{"compound": "PdPtCoY₄", "space_group": "#10", "method": "DFT-PBEsol", "ΔHf [eV/atom]": -0.62}
{"compound": "Nb4W2CoAg", "space_group": "R-3m", "method": "MACE-MPA-0 (machine-learned potential)", "ΔHf [eV/atom]": 0.18}
{"compound": "In₄AuCoLa₁₂", "space_group": "#189", "method": "r²SCAN+rVV10", "ΔHf [eV/atom]": -0.41}
{"compound": "Ir₂BaB₂", "space_group": "#139", "method": "MS-PBEl", "ΔHf [eV/atom]": -0.44}
{"compound": "Sn₄Ag₃", "space_group": "#166", "method": "PET-OMAD-S (machine-learned potential)", "ΔHf [eV/atom]": 0.06}
{"compound": "AgMnTiTe4", "space_group": "Imma", "method": "hybrid DFT (HSE06)", "remark": "doubtful: it includes the strain energy of another functional's geometry", "ΔHf [eV/atom]": -0.49}
{"compound": "Ga₄Cu₄SeSTe₆", "space_group": "#6", "method": "DFT (r2SCAN)", "remark": "doubtful: it includes the strain energy of another functional's geometry", "ΔHf [eV/atom]": -0.13}
{"compound": "MoVNb₃C₅", "space_group": "#8", "method": "DFT-PBEsol", "ΔHf [eV/atom]": -0.45}
{"compound": "Ta₂TiHfSi₈", "space_group": "#3", "method": "DFT-PBEsol", "ΔHf [eV/atom]": -0.60}
{"compound": "Ti₂Hf₂CaSr₂BaO₁₂", "space_group": "#160", "method": "MACE-MPA-0 (machine-learned potential)", "ΔHf [eV/atom]": -3.37}
{"compound": "SbAl₄PAs₄", "space_group": "#160", "method": "MACE-MPA-0 (machine-learned potential)", "ΔHf [eV/atom]": -0.32}
{"compound": "Tl₂LaNaI₆", "space_group": "#146", "method": "PET-OMat-S (machine-learned potential)", "ΔHf [eV/atom]": -1.27}
{"compound": "Sn2GeSe3", "space_group": "C2/m", "system": "C2/m order", "method": "DFT (r2SCAN)", "ΔHf [eV/atom]": -0.31}
{"compound": "CdPbSTe", "space_group": "#160", "method": "SCAN", "ΔHf [eV/atom]": -0.42}
{"compound": "PbTlGeO₃F", "space_group": "#187", "method": "SevenNet-l3i5 (machine-learned potential)", "ΔHf [eV/atom]": -1.32}
{"compound": "CBrN", "space_group": "Pmmn", "method": "SevenNet-l3i5+D3(BJ) (machine-learned potential)", "ΔHf [eV/atom]": 0.34, "experimental value": "formation enthalpy 33.58 kcal/mol (298 K)"}
{"compound": "HfCa₂GeO₆", "space_group": "#87", "method": "DFT (LDA)", "ΔHf [eV/atom]": -3.22}
{"compound": "Ni₂MoW", "space_group": "#123", "method": "DFT (r2SCAN)", "ΔHf [eV/atom]": 0.09}
{"compound": "KRuO3", "space_group": "Pm-3m", "method": "RPA@r²SCAN", "ΔHf [eV/atom]": -1.21}
{"compound": "RbPbCl₃ (rubidium lead trichloride)", "space_group": "#167", "method": "SG4", "ΔHf [eV/atom]": -1.43}
{"compound": "Ge₃SiC₄", "space_group": "#6", "method": "DFT-PBEsol", "ΔHf [eV/atom]": 0.76}
{"compound": "V3Nb2Al", "space_group": "P4/mmm", "method": "PET-OMat-S (machine-learned potential)", "ΔHf [eV/atom]": -0.04}
{"compound": "GaTi₃Mg₂O₈", "space_group": "#166", "method": "SevenNet-0 (machine-learned potential)", "ΔHf [eV/atom]": -2.69}
{"compound": "VHfO₄", "space_group": "#109", "method": "DFT-PBEsol", "ΔHf [eV/atom]": -2.98}